Simulation summary

Crystal, Symmetry, Case, Theory, Electron affinity [eV]
HgZn2Te3, Imm2, "(010) surface, 6.6 Å film", DFT (LDA), 3.79
Ba4P2O (110) surface, Cmce, thickness t = 6.5 Å, vdW-DF-C09, 0.52
In2GaP2Sb (100) surface, I-4m2, thickness t = 10.5 Å, DFT-r2SCAN, 4.07
K2AgVS4 (010) surface, Fddd, thickness t = 9.6 Å, HISS, 3.75
Ba2In2O5, C2/m, "(001) surface, 17.8 Å film", SCAN+rVV10, 3.54
La2OSe2, Cmc21, "(110) surface, 16.1 Å film", optPBE-vdW, 3.69
Ag2SiTe3, P21/c, "(010) surface, 10.9 Å film", DFT-HSE06, 3.97
YHBrI, P-3m1, "two-dimensional structure, 2 monolayers", r2SCAN+rVV10, 2.86